compound	space group	system	theory	result
Te3SeO12	P2	-	DFT (PBEsol)	mean electron effective mass 0.41 electron masses
Pt2 Re1 Ti3	P4/mmm	-	PET-OMat-S (machine-learned potential)	bulk modulus 195 GPa
In2Ga3As2Sb3	R3m	-0.5% biaxial strain in the (10-10) plane	DFT (r2SCAN)	energy relative to the unstrained cell 0.386 meV/atom; mean in-plane stress, positive in tension -0.488 GPa
antiperovskite Sr3SnO	-	+2.4% biaxial (001) strain at constant perpendicular cell length	N12	calculated band gap 0.00 eV